DFT results

crystal & space group & method & remark & result \\
\hline
rhombohedral CdPb$_3$Se$_3$Te & R3m & v2-sregTM & - & direction-averaged hole mass m$_h$ (harmonic mean) 0.484 mₑ \\
rhombohedral barium lead fluoride BaPbF$_6$ & R-3 & DFT (r2SCAN) & doubtful & direction-averaged hole mass m$_h$ (harmonic mean) 3.412 mₑ \\
tetragonal Ti$_3$Pt$_3$Ge$_2$Si & I-4m2 & LDA (VWN) & - & direction-averaged hole mass m$_h$ (harmonic mean) 0.680 mₑ \\
orthorhombic LiTlInNbTe$_4$ & I222 & DFT (r2SCAN) & doubtful & direction-averaged hole mass m$_h$ (harmonic mean) 0.678 mₑ \\
Ba2ZnF6 & P-3m1 & mBEEF & doubtful & direction-averaged hole mass m$_h$ (harmonic mean) 3.534 mₑ \\
tetragonal magnesium mercury selenide Mg$_3$Hg$_2$Se$_5$ & I-4m2 & DFT-PBEsol & - & direction-averaged hole mass m$_h$ (harmonic mean) 0.270 mₑ; G$_{Hill}$ 14.55 GPa; E$_{VRH}$ 39.70 GPa; single-crystal elastic constant C11 74.04 GPa; single-crystal elastic constant C12 30.99 GPa \\
Zn4S2SeTe & Pm & DFT-PBEsol & - & direction-averaged hole mass m$_h$ (harmonic mean) 0.302 mₑ; G$_{Hill}$ 28.95 GPa; E$_{VRH}$ 75.75 GPa; polycrystalline Poisson's ratio ν (Hill average) 0.308; longitudinal acoustic velocity (polycrystalline average) 4.561 km/s \\
monoclinic AgAuBr$_3$Cl & Cc & HSE06+D3(BJ) & - & direction-averaged hole mass m$_h$ (harmonic mean) 0.834 mₑ; energy of mixing ΔE$_{mix}$ (reference states: AgAuCl$_4$ and AgAuBr$_4$, both in space group C2/c) 2.505 meV per atom \\